We ran r2SCAN on r2SCAN+rVV10 geometries on an unsupported 10-cation-layer (111) slab cleaved from ferroelectric o-HfO2 (Pca21) (polar axis along c, clean surfaces) (remark: not checked against measurements; includes the effect of the field from its faces' net charge) and found that its excess energy per surface area (mean of both faces, relative to the crystal) is 1.682 J/m² and its energy relative to the bulk monoclinic (P21/c) phase is 297.5 meV per cation.